Calculated properties

the reaction TiBr4* → TiBr3* + Br* on Si-terminated C54-TiSi2(111) precovered with 17.6 H per nm², 1.36 nm² cell by optB88-vdW//rev-vdW-DF2 (remark: the same calculation in rev-vdW-DF2 missed its lab check on clean surfaces' barriers; the layer has a lower arrangement that the search missed; the surface itself rearranges; the search may have missed a lower arrangement of the layer; may include a further rebuilding of the surface) → transition-state energy referenced to the vapour-phase reactant 0.22 eV
OH/H-terminated Ge(100)-(2×1) (one of each per dimer, all OH on one side of the row), etch step (*Ge)2(*GeH)Ge(OH) + H2O(g) + H2O(g) → (*Ge)(*GeH)Ge(OH)2 + *GeH + H2O(g) (H2O breaking the Ge-Ge back bond, with a second H2O as the proton's relay), reacting Ge with initial Ge–O 1.80 Å and Ge–Ge 2.44, 2.45, 2.52 Å, 2.45 Å bond cleaved, 1.28 nm² supercell by r2SCAN+rVV10 → ΔZPE‡ (relative to the adsorbed state) -0.13 eV, ZPE correction to the transition-state energy relative to the separated reactants 0.06 eV, ZPE correction to the coadsorption energy of both molecules before reaction 0.19 eV, ZPE correction to the reaction energy (separated reactants → separated products) 0.00 eV
the aqueous cleavage of the Si-N bond of Si(OH)2F-NHSiH3 (a cluster model of silicon nitride) by water (helped by NH3), 3 further explicit waters, etchant at 1 mol/L, associative path by ωB97M-V/C-PCM//B3LYP-D4 (remark: this method missed its lab check) → free energy of the product complex with respect to the isolated reactants at 25 °C -15.1 kJ/mol
Re adatom on a free-standing 1T-HfSe2 monolayer containing a single top-layer Se vacancy, adsorbed state reached from the upper face, periodic substrate layer of 47 atoms by HSE06+rVV10 on r2SCAN+rVV10 geometries → HOMO energy relative to the vacuum level on the atom's side -5.83 eV, energy of the lowest unoccupied state referenced to the atom-side vacuum level -4.75 eV
gallium arsenide (GaAs), O–N defect pair (O_{As}–N_{As}), charge 0, spin 1/2, about Cs symmetry, nucleus: As with 4 Ga at 2.44 to 2.55 Å, 2.55 Å from the atom with the most spin, mean of 2 alike by HSE (remark: this charge is never the stable one; the isotropic part lacks core polarization; in a test radical the isotropic part was over 25% off the all-electron value) → ⁷⁵As hyperfine principal component A_1 (ordered by increasing magnitude) 135 MHz, principal HFCC A(⁷⁵As), intermediate in magnitude 140 MHz, largest-magnitude principal value of the ⁷⁵As hyperfine tensor 206 MHz
hydroxylated α-Al2O3(0001) (15.3 bridging OH nm⁻²), reaction O-H* + SiH3Me → O-SiH2Me* + H2 (first ligand exchange), cell area 1.37 nm² by r2SCAN+rVV10 (remark: not checked against measurements) → E_ads before reaction (negative = bound) -0.38 eV, reaction energy from separated reactants to separated products -0.81 eV, reaction energy ΔE at the best site sampled, with reactants and products at infinite separation -1.08 eV, ΔE (separated reactants → adsorbed products, before desorption) -0.91 eV, energy required to desorb the gaseous product 0.10 eV
hydrogen-passivated silicon (111) surface outside the reaction site, reaction F* + H* → HF(g) (recombinative desorption) at two neighbouring top atoms (Si-F and Ge-H), 1.15 nm² supercell by rev-vdW-DF2//r2SCAN+rVV10 (remark: not checked against measurements; a state with two lone dangling bonds may have a lower, spin-polarized form) → reaction energy ΔE_r to the isolated products 2.96 eV
gallium nitride (GaN), Sn–O defect pair (Sn_{Ga}–O_{N}), most stable geometry for each charge state by HSE (remark: the pair may not be bound; not checked against measurements) → ε(+2/0) − E_VBM at ΔV/V = -1.5% (hydrostatic) 2.474 eV, ε(+2/0) − E_VBM at ΔV/V = +1.5% (hydrostatic) 2.442 eV, ε(+2/0) − E_VBM at -2% biaxial (001) strain 2.424 eV, ε(+2/0) − E_VBM at +2% biaxial (001) strain 2.322 eV, thermodynamic transition level (+2/0) relative to the valence band maximum, uniaxial stress along [100] giving -1% strain, energetically preferred orientation 2.397 eV, thermodynamic transition level (+2/0) relative to the valence band maximum, uniaxial stress along [100] giving +1% strain, energetically preferred orientation 2.414 eV
metal-ferroelectric-metal stack of (001)-oriented P4mm BaTiO3 and Pt(001) electrodes at zero bias, BaO-terminated, 17 cation planes thick, fcc Pt electrodes lattice-matched to the film, sharp monodomain model, top interface's terminal cations fully replaced by Pb by r2SCAN+rVV10 (remark: not checked against measurements) → shift in the average of the top and bottom electron barriers on switching the polarization from down to up -0.36 eV, areal energy difference ΔE/A (polarised up minus polarised down) 0.37 J/m², bias V_TE on the top electrode for degenerate ±P states (linear approximation) -0.53 V
iridium monosilicide (IrSi) (Pnma, #62), free-standing (001) slab, 1.26 nm thick,, [010] transport at 300 K, 16 atomic layers, two Si-terminated surfaces with an as-cut outer Si–Ir interlayer distance of 0.89 Å by r²SCAN (remark: not checked against measurements) → ballistic-limit G/W (chemical potential shift Δμ = -0.2 eV) 10.1 G₀/nm, ballistic-limit G/W (chemical potential shift Δμ = -0.1 eV) 9.72 G₀/nm, ballistic-limit G/W (chemical potential shift Δμ = +0.1 eV) 11.8 G₀/nm, ballistic-limit G/W (chemical potential shift Δμ = +0.2 eV) 11.7 G₀/nm
Mg substituting for Ir at the Σ5 (310)[001] symmetric tilt grain boundary in IrAl with the CsCl structure, area per solute atom of 0.85 nm² by r²SCAN (remark: not checked against measurements) → change in Griffith work of interfacial separation per solute atom (Rice-Wang, negative if embrittling), solute at the energetically preferred site on either fracture surface -1.48 eV, change in work of separation per unit area (solute at its most stable site on either fracture surface) -0.28 J/m², surface segregation energy from a substitutional site in bulk IrAl, solute at its most stable site on either fracture surface (negative if bound) -2.53 eV
one Br atom on free-standing graphene with a divacancy whose 4 rim atoms each carry one H by transition-state theory on r2SCAN+rVV10 (remark: not checked against measurements; the atom probably desorbs more easily than it passes; rough, by a factor of ten or more; no tunnelling) → log₁₀(k/s⁻¹) for through-sheet barrier crossing from the landing site at 25 °C -64.1, log10 of the frequency factor in s⁻¹ for through-sheet crossing from the as-landed state at 25 °C 11.4, log₁₀(k/s⁻¹) for through-sheet barrier crossing from the landing site at 400 °C -22.0, log10 of the frequency factor in s⁻¹ for through-sheet crossing from the as-landed state at 400 °C 11.5
single F adatom on bare rutile TiO2(110) by r2SCAN+rVV10 (remark: this method missed its lab check on barriers; it may desorb before it hops; the search for paths was incomplete; a saddle lies slightly off the traced path; may depend on the cell and k-mesh; depends on the slab's thickness) → adatom migration barrier for hopping in the most favorable direction 1.287 eV, adatom migration barrier for hopping in the second most favourable direction 3.072 eV
niobium diboride (NbB2) (P6/mmm, #191), interstitial Li (Li_{i}) diffusion by r²SCAN (remark: not checked against measurements; the ideal crystal is unstable in this method) → migration energy in the (001) plane 0.38 eV, activation energy for migration in three dimensions 1.39 eV, transition-state solution energy of Li, highest saddle, vs. elemental bulk Li 6.59 eV, relative energy of the true interstitial configuration, referenced to the most stable configuration with the atom on a host site 0.06 eV, diffusion barrier between interstitial sites, excluding paths that rest on a host atom's site 0.32 eV
a-Ga-Zn-O (cation ratio Ga:Zn = 5:1), O atom (bonded to 3 Ga and 1 Zn; 2.90 Å from the defect) at an O vacancy holding two H (charge +2; as one H on metal and a hydroxyl; the missing O was bonded to 3 Ga; nearest metals Ga at 1.8 Å, Ga at 1.8 Å, Ga at 2.5 Å, Ga at 3.3 Å and Ga at 3.4 Å) by r²SCAN (remark: not checked against measurements; a learned potential made the glass; without the cell's charged background, about 0.2 eV higher per unit of positive charge; with the core hole its sign may differ) → O 1s XPS binding energy shift (initial-state approximation) referenced to the mean of all O sites in the defect-free film 0.37 eV, O 1s binding energy shift in the initial-state approximation, relative to the same atom without the defect 0.32 eV
rhombohedral bismuth telluride (R-3m, #166), K at an interstitial site (K_{i}), μ_i = μ_i(pure element) for every species by r2SCAN+rVV10 with HSE06 band edges (remark: a lower state may be missing; not converged with the cell's size; not checked against measurements) → E_form (E_F at midgap) -0.85 eV, preferred defect charge q with the electron chemical potential at mid-gap 1 e
amorphous In-Zn oxide (In:Zn = 1:3), Zn atom (bonded to 4 O; 3.72 Å from the defect) at an O vacancy holding one H (charge -1; as H on metal; the missing O was bonded to 2 In and 1 Zn; nearest metals Zn at 1.9 Å, In at 2.1 Å, In at 2.2 Å, Zn at 2.6 Å and Zn at 2.9 Å) by HSE06 on r2SCAN geometries (remark: such values missed their lab check; a learned potential made the glass; it may ionize in a larger cell; metals trap two of the electrons, and in HSE06 such forms are almost never as stable as charge +1) → ⁶⁷Zn quadrupolar coupling constant C_Q 19.0 MHz
aluminum nitride (AlN), Be–B defect pair (Be_{Al}–B_{Al}), charge 0, spin 1/2, about C1 symmetry, nucleus: Al with 4 N at 1.86 to 1.96 Å, 1.96 Å from the atom with the most spin by PBEsol on HSE06 geometries (remark: the isotropic part lacks core polarization) → isotropic hyperfine parameter a for ²⁷Al -20.0 MHz, ²⁷Al anisotropic hyperfine constant b (A∥ = a + 2b) 0.84 MHz
ferroelectric lithium niobate (R3c, #161), Re substituting for Nb (Re_{Nb}) by HSE (remark: spin-orbit coupling matters here, and is left out; less sure for a partly filled d or f shell; the host's gap is unsure) → (2+/+) CTL above the VBM 3.00 eV, (2+/+) CTL below the CBM 2.13 eV
gaseous ZrCp2Me2, name: bis(cyclopentadienyl)dimethylzirconium by G0W0@ωB97X-D3(BJ)//ωB97X-D3(BJ) (remark: not checked against measurements) → binding energy of occupied level 7, counted from the highest, with levels of like energy grouped 13.2 eV, binding energy of occupied level 8, counted from the highest, with levels of like energy grouped 13.2 eV, binding energy of occupied level 9, counted from the highest, with levels of like energy grouped 13.7 eV, binding energy of occupied level 10, counted from the highest, with levels of like energy grouped 13.8 eV, binding energy of occupied level 11, counted from the highest, with levels of like energy grouped 17.6 eV, binding energy of occupied level 12, counted from the highest, with levels of like energy grouped 18.1 eV
Al- and V-codoped o-HfO2 (Pca2₁), Al at 6.25% and V at 6.25% of the cation sublattice, zero stress, single Hf28Al2V2O64 SQS, homogeneous polarization switching via Pbcm, O ions crossing the cation planes by HSE06 on r2SCAN+rVV10 geometries → calculated E_gap (at the transition state) 3.17 eV
m-zirconia, Ga–Al defect pair (Ga_{Zr}–Al_{Zr}), charge -1, spin 1/2, about C1 symmetry, nucleus: Zr with 7 O at 2.05 to 2.28 Å, 3.44 Å from the atom with the most spin by r2SCAN on HSE06 geometries (remark: this charge is never the stable one; the isotropic part is numerically unsure by about 3 MHz; the isotropic part lacks core polarization; in a test radical the isotropic part was over 25% off the all-electron value) → ⁹¹Zr isotropic hyperfine coupling constant 2.39 MHz
gaseous HfCl2(OMe), name: dichloro(methoxo)hafnium by binary-encounter-Bethe (BEB) theory on G0W0 levels//ωB97X-D3(BJ) (remark: not checked against measurements) → total electron impact ionisation cross-section at 8 eV 0.101 Å², total electron impact ionisation cross-section at 10 eV 0.424 Å², total electron impact ionisation cross-section at 12 eV 0.767 Å², total electron impact ionisation cross-section at 15 eV 2.97 Å², total electron impact ionisation cross-section at 20 eV 6.71 Å², total electron impact ionisation cross-section at 30 eV 11.6 Å²
reaction Ru(dmpd)2* → Ru(dmpd)* + dmpd* on Ru(0001) precovered with 0.6 dmpd per nm², 1.59 nm² cell, dmpd: 2,4-dimethylpentadienyl by rev-vdW-DF2 (remark: this method missed its lab check on clean surfaces' barriers; the path may rise further; any barrier to entering the layer is left out; only an estimate, as no saddle converged) → transition-state energy referenced to the vapour-phase reactant -0.07 eV